Simulation summary

| crystal | symmetry | method | result |
|---|---|---|---|
| tetragonal BaTe3 | P-42_1m, #113 | Boltzmann equation in r2SCAN | ratio of coherence conductivity κ_c to total lattice thermal conductivity κ_L at 300 K (BTE with the r2SCAN functional) 13.26 %; maximum-to-minimum directional phonon thermal conductivity ratio at 300 K from the r²SCAN functional 1.17; minimum over directions of the r2SCAN lattice thermal conductivity (LTC) at 300 K 0.59 W/(m K); average frequency-normalised phonon broadening at 300 K at the r2SCAN level 3.6 %; orientation-averaged phonon thermal conductivity at 300 K from r²SCAN Boltzmann transport calculations 0.62 W/(m K) |
| tetragonal NdO4Pd2 | I4_1/a, #88 | r²SCAN | V/N 12.5 Å^3/atom |